First-principles data

| Compound | Space group | Theory | Density of states within about 0.4 eV of the Fermi level [states/eV per atom] |
|---|---|---|---|
| InAg intermetallic | Pmma | vdW-DF2 | 0.305 |